Simulation summary

We ran ωB97X-D3(BJ) on gaseous ReBr3 (name: rhenium tribromide) and found that its shortest Re-Br distance (center to ligand) is 2.379 Å, its longest Re-Br distance (center to ligand) is 2.388 Å, its smallest Br-Re-Br angle is 97 degrees and its largest Br-Re-Br angle is 132 degrees.